1. alpha-Zn2V2O7 in C2/c, -1% uniaxial strain along [001]: DFT (r2SCAN) (remark: without LO-TO splitting) highest optical phonon frequency at Γ 980 cm⁻¹
2. NbRhPb in F-43m, No. 216: DFT (LDA) (remark: without LO-TO splitting) highest optical phonon frequency at Γ 213 cm⁻¹